Computed values

## amorphous In-Ga-Zn-O (In:Ga:Zn = 1:1:4), Ga atom (bonded to 5 O at 1.87 to 2.04 Å), pristine structure from quench run 3
LAK on r2SCAN geometries results
remark: such values missed their lab check; a learned potential made the glass
⁷¹Ga quadrupolar coupling constant C_Q: -13.1 MHz

## amorphous In-Ga-Zn-O (In:Ga:Zn = 1:4:1), Ga atom (bonded to 4 O; 3.65 Å from the defect) at an O vacancy holding one H (charge -1; as H on metal; the missing O was bonded to 1 In and 2 Ga; nearest metals Ga at 1.7 Å, In at 1.8 Å, Ga at 2.3 Å, Ga at 3.2 Å and Ga at 3.3 Å)
HSE06 on r2SCAN geometries results
remark: such values missed their lab check; a learned potential made the glass; metals trap two of the electrons, and in HSE06 such forms are almost never as stable as charge +1
⁷¹Ga quadrupolar coupling constant C_Q: 22.0 MHz

## InGaZnO4 in the amorphous phase, Ga atom (bonded to 4 O; to 5 O without the defect; 3.92 Å from the defect) at interstitial H (charge +1; as a hydroxyl; nearest metals Zn at 2.2 Å, Zn at 2.4 Å, In at 2.5 Å, Ga at 2.7 Å and Ga at 2.8 Å)
HSE06 on r2SCAN geometries results
remark: such values missed their lab check; a learned potential made the glass; the sign means little, as η is near 1
⁷¹Ga quadrupolar coupling constant C_Q: -11.7 MHz

## amorphous Ga-Zn oxide (Ga:Zn = 1:2), Ga atom (bonded to 5 O at 1.92 to 2.17 Å), defect-free, quenched sample 2
r2SCAN with semicore states results
remark: such values missed their lab check; a learned potential made the glass
⁷¹Ga quadrupolar coupling constant C_Q: -10.9 MHz

## Ga2O3 in the amorphous phase, Ga atom (bonded to 4 O; 3.59 Å from the defect) at an O vacancy holding one H (charge -1; as H on metal; the missing O was bonded to 3 Ga; nearest metals Ga at 1.1 Å, Ga at 1.6 Å, Ga at 2.5 Å, Ga at 3.1 Å and Ga at 3.4 Å)
HSE06 on r2SCAN geometries results
remark: such values missed their lab check; a learned potential made the glass; metals trap two of the electrons, and in HSE06 such forms are almost never as stable as charge +1
⁷¹Ga quadrupolar coupling constant C_Q: 17.1 MHz

## amorphous In-Ga-Zn-O (In:Ga:Zn = 1:2:1), Ga atom (bonded to 4 O at 1.83 to 1.91 Å), pristine structure from quench run 4
HSE06 on r2SCAN geometries results
remark: such values missed their lab check; a learned potential made the glass
⁷¹Ga quadrupolar coupling constant C_Q: -18.4 MHz

## amorphous In-Ga oxide (In:Ga = 1:5), Ga atom (bonded to 4 O; 3.81 Å from the defect) at an O vacancy (charge 0; the missing O was bonded to 4 Ga; nearest metals Ga at 1.3 Å, Ga at 1.6 Å, Ga at 2.3 Å, Ga at 2.3 Å and Ga at 3.4 Å)
HSE06 on r2SCAN geometries results
remark: such values missed their lab check; a learned potential made the glass
⁷¹Ga quadrupolar coupling constant C_Q: 23.1 MHz

## amorphous In-Ga-Zn-O (In:Ga:Zn = 1:3:6), Ga atom (bonded to 4 O at 1.81 to 1.91 Å), pristine structure from quench run 1
HSE06 on r2SCAN geometries results
remark: such values missed their lab check; a learned potential made the glass
⁷¹Ga quadrupolar coupling constant C_Q: -16.7 MHz

## amorphous In-Ga-Zn-O (In:Ga:Zn = 4:2:3), Ga atom (bonded to 5 O; 3.75 Å from the defect) at an O vacancy holding one H (charge -1; as H on metal; the missing O was bonded to 3 In and 1 Zn; nearest metals In at 1.9 Å, In at 2.2 Å, In at 2.2 Å, In at 2.4 Å and Zn at 2.9 Å)
r2SCAN results
remark: such values missed their lab check; a learned potential made the glass; it may ionize in a larger cell; metals trap two of the electrons, and in HSE06 such forms are almost never as stable as charge +1
⁷¹Ga quadrupolar coupling constant C_Q: 22.0 MHz
ηQ: 0.32

## amorphous In-Ga-Zn-O (In:Ga:Zn = 2:1:2), Ga atom (bonded to 5 O; 3.61 Å from the defect) at interstitial H (charge -1; as H on metal; nearest metals Ga at 1.6 Å, Ga at 2.1 Å, Zn at 2.9 Å, Ga at 3.2 Å and Ga at 3.2 Å)
r2SCAN results
remark: such values missed their lab check; a learned potential made the glass; usually not the lowest form at this charge; the sign means little, as η is near 1
⁷¹Ga quadrupolar coupling constant C_Q: -12.0 MHz
ηQ: 0.92

## amorphous In-Ga-Zn oxide (In:Ga:Zn = 2:1:1), Ga atom (with a share of the trapped electrons; neighbours O at 1.84, 1.86 and 1.94 Å; nearest metal Ga at 2.47 Å; 2.68 Å from the defect) at an O vacancy holding one H (charge -1; as H on metal; the missing O was bonded to 1 In, 1 Ga and 2 Zn; nearest metals In at 1.8 Å, Zn at 2.0 Å, Zn at 2.3 Å, Ga at 2.7 Å and Ga at 3.5 Å)
LAK on r2SCAN geometries results
remark: such values missed their lab check; a learned potential made the glass; it may ionize in a larger cell; metals trap two of the electrons, and in HSE06 such forms are almost never as stable as charge +1
⁷¹Ga quadrupolar coupling constant C_Q: 24.8 MHz
ηQ: 0.43

## amorphous Ga-Zn oxide (Ga:Zn = 2:1), Ga atom (bonded to 4 O; 3.01 Å from the defect) at interstitial H (charge +1; as a hydroxyl; nearest metals Ga at 2.4 Å, Zn at 2.5 Å, Ga at 2.7 Å, Ga at 2.8 Å and Zn at 2.8 Å)
HSE06 on r2SCAN geometries results
remark: such values missed their lab check; a learned potential made the glass
⁷¹Ga quadrupolar coupling constant C_Q: 17.0 MHz

## amorphous In-Ga oxide (In:Ga = 1:1), Ga atom (bonded to 4 O; to 5 O without the defect; 2.44 Å from the defect) at interstitial H (charge -1; as a hydroxyl; nearest metals Ga at 2.4 Å, Ga at 2.4 Å, Ga at 2.6 Å, In at 2.9 Å and In at 3.1 Å)
HSE06 on r2SCAN geometries results
remark: such values missed their lab check; a learned potential made the glass; it may ionize in a larger cell; metals trap two of the electrons, and in HSE06 such forms are almost never as stable as charge +1; includes a lasting rearrangement of the glass
⁷¹Ga quadrupolar coupling constant C_Q: 9.0 MHz

## amorphous In-Ga-Zn oxide (In:Ga:Zn = 2:1:3), Ga atom (bonded to 4 O; 3.72 Å from the defect) at an O vacancy holding one H (charge +1; as H on metal; the missing O was bonded to 2 In, 1 Ga and 1 Zn; nearest metals In at 2.1 Å, In at 2.3 Å, Ga at 2.3 Å, Zn at 3.0 Å and Zn at 3.4 Å)
LAK on r2SCAN geometries results
remark: such values missed their lab check; a learned potential made the glass
⁷¹Ga quadrupolar coupling constant C_Q: -19.5 MHz

## amorphous In-Ga-Zn-O (In:Ga:Zn = 10:1:1), Ga atom (bonded to 5 O at 1.87 to 2.06 Å), pristine structure from quench run 3
r2SCAN results
remark: such values missed their lab check; a learned potential made the glass
⁷¹Ga quadrupolar coupling constant C_Q: 9.0 MHz
ηQ: 0.60

## amorphous Ga-Zn oxide (Ga:Zn = 5:1), Ga atom (bonded to 5 O; 2.40 Å from the defect) at interstitial H (charge -1; as a hydroxyl; nearest metals Zn at 2.4 Å, Ga at 2.4 Å, Ga at 2.9 Å, Ga at 3.1 Å and Ga at 3.6 Å)
HSE06 on r2SCAN geometries results
remark: such values missed their lab check; a learned potential made the glass; metals trap two of the electrons, and in HSE06 such forms are almost never as stable as charge +1; includes a lasting rearrangement of the glass
⁷¹Ga quadrupolar coupling constant C_Q: -10.3 MHz

## amorphous In-Ga-Zn-O (In:Ga:Zn = 1:3:2), Ga atom (bonded to 4 O at 1.82 to 1.93 Å), pristine structure from quench run 4
LAK on r2SCAN geometries results
remark: such values missed their lab check; a learned potential made the glass
⁷¹Ga quadrupolar coupling constant C_Q: 19.9 MHz

## amorphous In-Ga-Zn oxide (In:Ga:Zn = 1:1:2), Ga atom (bonded to 5 O; 3.65 Å from the defect) at interstitial H (charge -1; as H on metal; nearest metals Zn at 1.7 Å, In at 1.9 Å, Zn at 2.3 Å, Zn at 2.9 Å and Ga at 3.1 Å)
LAK on r2SCAN geometries results
remark: such values missed their lab check; a learned potential made the glass; usually not the lowest form at this charge; includes a lasting rearrangement of the glass
⁷¹Ga quadrupolar coupling constant C_Q: 26.9 MHz

## amorphous gallium zinc oxide with an atomic Ga:Zn ratio of 1:1, Ga atom (bonded to 4 O; 3.69 Å from the defect) at an O vacancy holding two H (charge 0; as two H on metals; the missing O was bonded to 2 Ga and 1 Zn; nearest metals Ga at 1.8 Å, Zn at 1.9 Å, Ga at 2.2 Å, Zn at 3.2 Å and Ga at 3.2 Å)
r2SCAN results
remark: such values missed their lab check; a learned potential made the glass
⁷¹Ga quadrupolar coupling constant C_Q: -11.6 MHz
ηQ: 0.04

## amorphous In-Ga-Zn-O (In:Ga:Zn = 3:2:1), Ga atom (bonded to 4 O; 3.35 Å from the defect) at an O vacancy (charge +2; the missing O was bonded to 2 In and 1 Ga; nearest metals In at 2.0 Å, In at 2.4 Å, Ga at 2.6 Å, Ga at 3.0 Å and Ga at 3.4 Å)
HSE06 on r2SCAN geometries results
remark: such values missed their lab check; a learned potential made the glass
⁷¹Ga quadrupolar coupling constant C_Q: -11.7 MHz

## amorphous In-Ga-Zn-O (In:Ga:Zn = 5:1:3), Ga atom (bonded to 4 O at 1.85 to 1.91 Å), pristine structure from quench run 2
r2SCAN with semicore states results
remark: such values missed their lab check; a learned potential made the glass
⁷¹Ga quadrupolar coupling constant C_Q: -13.6 MHz

## amorphous In-Ga-Zn oxide (In:Ga:Zn = 3:1:1), Ga atom (bonded to 5 O; to 4 O without the defect; 2.54 Å from the defect) at interstitial H (charge +1; as a hydroxyl; nearest metals Ga at 2.5 Å, Zn at 2.6 Å, In at 2.7 Å, In at 2.9 Å and In at 3.1 Å)
HSE06 on r2SCAN geometries results
remark: such values missed their lab check; a learned potential made the glass
⁷¹Ga quadrupolar coupling constant C_Q: -23.3 MHz

## amorphous In-Ga-Zn-O (In:Ga:Zn = 3:1:2), Ga atom (bonded to 5 O; 2.85 Å from the defect) at interstitial H (charge -1; as a hydroxyl; nearest metals Zn at 2.5 Å, Ga at 2.9 Å, In at 2.9 Å, Ga at 2.9 Å and In at 3.0 Å)
r2SCAN results
remark: such values missed their lab check; a learned potential made the glass; it may ionize in a larger cell; metals trap two of the electrons, and in HSE06 such forms are almost never as stable as charge +1
⁷¹Ga quadrupolar coupling constant C_Q: -26.6 MHz
ηQ: 0.27

## amorphous indium gallium oxide with an atomic In:Ga ratio of 1:2, Ga atom (neighbours O at 1.81, 1.84, 1.87 and 1.87 Å; nearest metal Ga at 3.10 Å; 3.6 Å from the defect) at an O vacancy (charge +2; the missing O was bonded to 1 In and 2 Ga; nearest metals Ga at 1.8 Å, Ga at 2.2 Å, In at 2.7 Å, Ga at 3.5 Å and Ga at 3.5 Å)
r2SCAN results
remark: such values missed their lab check; a learned potential made the glass; includes a lasting rearrangement of the glass
⁷¹Ga quadrupolar coupling constant C_Q: -10.9 MHz
ηQ: 0.43